Simulation summary

r²SCAN run on Ni in the symmetric tilt Σ3(111)/[1-10] GB of fcc Al, most favorable interstitial site, 1 solute per 0.83 nm² of boundary (remark: this method missed its lab check; may depend on the cell's size) finished: E_seg relative to a substitutional site in bulk Al (negative if bound) = 1.11 eV